Computed values

Crystal & Space group & Case & Theory & Remark & Result & experimental value \\
\hline
Te & Pm-3m & - & revPBE & - & density of states within about 0.2 eV of the Fermi level 0.538 states/eV per atom; mean Fermi velocity 16.12 10⁵ m/s & - \\
Ti$_2$ZrHf$_2$N$_5$ & #8 & - & DFT (r2SCAN) & - & density of states within about 0.2 eV of the Fermi level 0.390 states/eV per atom & - \\
TaGaSe$_4$ & #10 & +3% strain applied along the [001] axis & rev-vdW-DF2 & - & density of states within about 0.2 eV of the Fermi level 0.302 states/eV per atom; energy relative to the unstrained cell 5.008 meV/atom; uniaxial stress, positive in tension 2.212 GPa & - \\
Ni$_2$Pd$_2$GeSi$_3$ & #6 & biaxially strained by +0.75% in the (010) plane & DFT (LDA) & - & density of states within about 0.2 eV of the Fermi level 0.258 states/eV per atom; energy relative to the unstrained cell 0.973 meV/atom; mean in-plane stress, positive in tension 1.229 GPa & - \\
delta2-MoN & - & +3% [1$\bar{1}$00] uniaxial strain, lateral dimensions fixed & DFT (LDA) & - & density of states within about 0.2 eV of the Fermi level 0.492 states/eV per atom; mean Fermi velocity 6.609 10⁵ m/s & - \\
Fe5Pd2PtNi2 & P4mm & on the lattice of Fe5Co2PtNi2 & DFT-PBEsol & - & density of states within about 0.2 eV of the Fermi level 0.869 states/eV per atom; spin polarisation near the Fermi level -63.53 %; largest spin moment on one atom 2.793 μB & - \\
GeSi$_3$C$_3$Sn & #8 & biaxially strained by +1.5% in the (001) plane & DFT-PBEsol & - & density of states within about 0.2 eV of the Fermi level 0.120 states/eV per atom; energy relative to the unstrained cell 5.163 meV/atom; mean in-plane stress, positive in tension 3.776 GPa & - \\
LiInAuSn & F-43m & - & WC & - & density of states within about 0.2 eV of the Fermi level 0.461 states/eV per atom & - \\
NiLaSi & #109 & biaxially strained by -1% in the (001) plane & r2SCAN+rVV10 & - & density of states within about 0.2 eV of the Fermi level 0.697 states/eV per atom & - \\
SnMnCu$_2$ & #40 & +1% strain applied along the [100] axis & DFT-PBEsol & not the ground state & density of states within about 0.2 eV of the Fermi level 0.703 states/eV per atom; spin polarisation near the Fermi level -31.09 %; largest spin moment on one atom 2.681 μB; energy relative to the unstrained cell 0.754 meV/atom; uniaxial stress, positive in tension 1.532 GPa & unstrained SnMnCu2 (Heusler, Fm-3m): ordered moment = 4.1 μB (for Mn) \\
Sc$_2$CO & #166 & biaxially strained by +1.6% in the (0001) plane & DFT-PBEsol & - & density of states within about 0.2 eV of the Fermi level 0.076 states/eV per atom; energy relative to the unstrained cell 6.912 meV/atom; mean in-plane stress, positive in tension 6.065 GPa & - \\
ε-TiH2 & I4/mmm & -0.8% biaxial strain in the (001) plane & DFT (r2SCAN) & - & density of states within about 0.2 eV of the Fermi level 0.390 states/eV per atom; mean Fermi velocity 2.456 10⁵ m/s; energy relative to the unstrained cell 0.759 meV/atom; mean in-plane stress, positive in tension -1.426 GPa & - \\